DFT results

formula  case  theory  remark  F 1s BE (vs. E_vac of the adsorbate-free surface, one-point calibration to experiment) [eV]
amorphous HfO2 with 6.7 F per nm²  surface F atom (bonded to Hf; 1.7 Å below the adsorbate-free surface's top heavy atom) beside intact adsorbed PH3, coverage 0.84 per nm²  HSE06 ΔSCF on r²SCAN+rVV10 geometries  its lab check passed, but had no case like this; one small patch, and a learned potential made the glass; the surface is metastable, as it has a lower form; a bond of the surface opens  690.32